r2SCAN+rVV10 gives Ag8GeTe6 in P1 a mean Bader basin volume (Ag) of 21.2 Å³, a mean Bader basin volume (Ge) of 18.8 Å³ and a mean Bader basin volume (Te) of 33.3 Å³.

r2SCAN shifted to the HSE06 gap gives yttrium orthoscandate in P63cm a refractive index at 589 nm (across c) of 1.94 and a refractive index at 589 nm (along c) of 1.98.

r2SCAN gives ruthenium-99 Mössbauer spectra of AlCu2RuSc4 in R-3m an isomer shift against Ru metal (Ru) of 0.22 mm/s, a quadrupole coupling (Ru) of 0.18 mm/s, a field gradient Vzz (Ru) of 2.34 ×10²¹ V/m² and a field gradient's asymmetry (Ru) of 0.00.

r2SCAN predicts that Zn2Ba2F9 in Pnma has a states at the Fermi level per eV per atom of its element (Ba 5d) of 0.009, a states at the Fermi level per eV per atom of its element (Zn 3d) of 0.56 and a states at the Fermi level per eV per atom of its element (F 2p) of 0.28.

r2SCAN gives CuIrGd in Imma a net magnetic moment of 2.38 μB/atom.

r2SCAN predicts that Au3Rh2Ti3 in P-62m has a bulk modulus of 174 GPa.

r2SCAN+rVV10 gives C12H10CuN6O3 in P-1 a distance to the next valence band of its spin of 0.31 eV.

r2SCAN+rVV10 predicts that PaKAs2 in R-3m has a theoretical band gap of 1.32 eV.